First-principles data

According to r2SCAN+rVV10, C22H17N (C2) has a mean net atomic charge of C from Bader analysis of 0.02 e, a mean net atomic charge of H from Bader analysis of 0.06 e and a mean net atomic charge of N from Bader analysis of -1.34 e.

According to r2SCAN, VFe2Pd5 (Pbam) has a mean net atomic charge of V from Bader analysis of 1.13 e, a mean net atomic charge of Fe from Bader analysis of 0.62 e and a mean net atomic charge of Pd from Bader analysis of -0.47 e.

At the r2SCAN+rVV10 level, PdTeBr2 (P-1) shows a mean net atomic charge of Pd from Bader analysis of 0.08 e, a mean net atomic charge of Te from Bader analysis of 0.64 e and a mean net atomic charge of Br from Bader analysis of -0.36 e.

According to r2SCAN+rVV10, Tl2PmYSe4 (P2/m) has a mean net atomic charge of Tl from Bader analysis of 0.57 e, a mean net atomic charge of Pm from Bader analysis of 1.85 e, a mean net atomic charge of Y from Bader analysis of 1.96 e and a mean net atomic charge of Se from Bader analysis of -1.24 e.

According to r2SCAN, LaSc3Ag4 (P4/mmm) has a mean net atomic charge of La from Bader analysis of 1.31 e, a mean net atomic charge of Sc from Bader analysis of 1.50 e and a mean net atomic charge of Ag from Bader analysis of -1.45 e.

According to r2SCAN, CoCrTe6 (R-3) has a mean net atomic charge of Co from Bader analysis of 0.13 e, a mean net atomic charge of Cr from Bader analysis of 0.92 e and a mean net atomic charge of Te from Bader analysis of -0.18 e.

According to r2SCAN+rVV10, RbThTe2Br (P21/m) has a mean net atomic charge of Rb from Bader analysis of 0.82 e, a mean net atomic charge of Th from Bader analysis of 2.13 e, a mean net atomic charge of Te from Bader analysis of -1.12 e and a mean net atomic charge of Br from Bader analysis of -0.71 e.

At the r2SCAN level, La2AlRhO6 (Fm-3m) shows a mean net atomic charge of La from Bader analysis of 2.16 e, a mean net atomic charge of Al from Bader analysis of 2.60 e, a mean net atomic charge of Rh from Bader analysis of 1.40 e and a mean net atomic charge of O from Bader analysis of -1.39 e.